DFT results

| Crystal | System | Method | Remark | Result |
|---|---|---|---|---|
| interstitial Ga near the amorphous-SiO₂-on-amorphous-InGaZnO₄ interface (model 2) | 0.5 Å into the amorphous InGaZnO4 from interface 2, bonded to 5 O at charge +3, bonded to 1 In + 3 O at charge +1 | r²SCAN | one site in one model; one charge is only metastable; the glass itself may hold the carrier; includes a wider rearrangement of the stack; the defect moves or rebonds away from this site; not converged with the cell's size; its depth differs with its charge; the same calculation in HSE06 missed its lab check | +3/+1 trap level above the valence band edge of amorphous InGaZnO₄ 2.02 eV |
| pristine Al(111) surface | reaction Me* + H* → CH4 (ligand's removal by adsorbed hydrogen; following CH4 → Me* + H*), surface supercell of 1.10 nm² | transition-state theory on RPBE//r2SCAN+rVV10 | not checked against measurements | lg(k/s⁻¹) at 100 °C 0.3; lg(k/s⁻¹) at 200 °C 3.0; lg(k/s⁻¹) at 300 °C 4.7; lg(k/s⁻¹) at 400 °C 6.0 |